Calculated properties

When Lu substituting for Ti in SnTi3 [Pm-3m] (substitution level 1/24) is calculated with HSE06, the substitution energy E_sub is 0.55 eV. We ran r2SCAN on Mo substituting for Mn in SnCoMnTi [F-43m] (substitution level 1/8) and found that its substitution energy E_sub is 0.79 eV. When Ga substituting for Si in Sn2HfSiO8 [I-4m2] (substitution level 1/4) is calculated with PET-OMat-S (machine-learned potential), the substitution energy E_sub is 4.30 eV. When I substituting for Te in AgLuTe2 [P-3m1] (substitution level 1/18) is calculated with r²SCAN+D3(BJ)-ATM, the substitution energy E_sub is 0.39 eV. When P substituting for Te (next to 3 Ti) in MnTiTe4 [P-3m1] (substitution level 1/16) is calculated with r²SCAN+rVV10, the substitution energy E_sub is 0.60 eV. We ran MACE-MPA-0 (machine-learned potential) on Te substituting for Cl in Rb2KRhCl6 [P-3m1] (1 in 18) and found that its substitution energy E_sub is 2.34 eV. We ran PBEsol on Pt substituting for Pd (9-fold site) in CaPd4Al6 [P-6m2] (1 in 12) and found that its substitution energy E_sub is -0.69 eV. When Pt substituting for Cu in Sn4InCu2Au [P-3m1] (substitution level 1/8) is calculated with vdW-DF-cx (remark: doubtful: it includes the strain energy of another functional's geometry), the substitution energy E_sub is -1.10 eV. When O substituting for N (site 1 of 3) in Zr7C2N5 [P-1] (1 in 10) is calculated with SevenNet-0 (machine-learned potential), the substitution energy E_sub is -1.71 eV. We ran PBEsol on Ag substituting for Zn in ZnBe2Te3 [Cc] (substitution level 1/6) and found that its substitution energy E_sub is 1.33 eV. We ran HSE06 on Sb substituting for Ge in Mo4GaGeC2 [P-6m2] (1 in 4) and found that its substitution energy E_sub is 0.89 eV. We ran PBEsol on Ag substituting for Mn in Ni3MnS4 [P-43m] (substitution level 1/4) and found that its substitution energy E_sub is 4.63 eV. We ran HSE06 on Se substituting for Te in Sr2TeH2 [I4/mmm] (substitution level 1/9) (remark: doubtful: it includes the strain energy of another functional's geometry) and found that its substitution energy E_sub is -0.27 eV. When Ni substituting for Pd in CuAuPdSc [I-4m2] (substitution level 1/8) is calculated with r2SCAN, the substitution energy E_sub is 0.89 eV. When Si substituting for P in GaBP2 [P-4m2] (substitution level 1/16) is calculated with r2SCAN, the substitution energy E_sub is 1.36 eV. When Mo substituting for W in WZn6 [Fm-3m] (1 in 4) is calculated with PBEsol, the substitution energy E_sub is -0.46 eV. When Hf substituting for Ta (site 3 of 4) in ordered Ta0.8Nb0.2N [Cm] (substitution level 1/12) is calculated with r²SCAN-L (remark: doubtful: it includes the strain energy of another functional's geometry), the substitution energy E_sub is -0.32 eV. We ran HSE06 on N substituting for O in La3GaO [R-3m] (1 in 7) and found that its substitution energy E_sub is 2.52 eV. We ran PET-OMat-S (machine-learned potential) on Zr substituting for Hf (site 1 of 2) in TiHf5N6 [R32] (substitution level 1/20) and found that its substitution energy E_sub is 0.05 eV. We ran PBEsol on S substituting for N (next to 6 Hf) in TiZrHf2N4 [P3m1] (substitution level 1/16) (remark: doubtful) and found that its substitution energy E_sub is 2.75 eV. When vanadium substituting for La in BiLa2O2 [I4/mmm] (substitution level 1/10) is calculated with r2SCAN, the substitution energy E_sub is 4.17 eV. When Ag substituting for Sn in SnSb2Te4 [R-3m] (substitution level 1/4) is calculated with r²SCAN+rVV10, the substitution energy E_sub is 0.48 eV. We ran PET-OMat-S (machine-learned potential) on Li substituting for Mg in Y3Mg4Sr [P4/mmm] (substitution level 1/16) and found that its substitution energy E_sub is 0.41 eV. When P substituting for Se (site 2 of 3) in ordered ZnS0.4Se0.6 [Cm] (substitution level 1/9) is calculated with r2SCAN, the substitution energy E_sub is 2.05 eV. We ran r2SCAN on Cs substituting for K in HfK2H6 [P-62m] (substitution level 1/12) and found that its substitution energy E_sub is 0.57 eV. When Ga substituting for Pd in B2 AlPd (substitution level 1/16) is calculated with PBEsol, the substitution energy E_sub is 1.91 eV. We ran PBEsol on Mn substituting for Ir in Al4IrEuSi2 [P4/mmm] (substitution level 1/4) and found that its substitution energy E_sub is 2.45 eV. We ran r²SCAN+SOC on Zr substituting for Sc in PtRh2Sc [P4/mmm] (substitution level 1/8) (remark: doubtful: it includes the strain energy of another functional's geometry) and found that its substitution energy E_sub is -0.29 eV. When Si substituting for Ga in GaTi2 [I4/mmm] (substitution level 1/9) is calculated with MACE-MPA-0 (machine-learned potential), the substitution energy E_sub is -0.48 eV. We ran r2SCAN on Au substituting for Pd in Pd3Ba4 [I-43d] (substitution level 1/12) and found that its substitution energy E_sub is -0.39 eV. When Zn substituting for Ni in NiHf3Si3 [C2/m] (substitution level 1/6) is calculated with PBEsol, the substitution energy E_sub is 1.46 eV. We ran r²SCAN+D3(BJ) on Ge substituting for Sn (site 1 of 3) in ordered SnS1.6Se0.4 [P-3m1] (substitution level 1/15) and found that its substitution energy E_sub is 1.01 eV.